Computed values

monoclinic HfO2 (P21/c), Si on Hf's site, in its lowest form at each charge / DD-r2SCAN (remark: not checked against measurements) / acceptor ionization energy (0/−): 5.19 eV / d(E_T − E_V)/dp, 0/-1 level: 31 meV/GPa / pressure coefficient of the depth of the (0/-1) charge transition level below the conduction band edge: -23 meV/GPa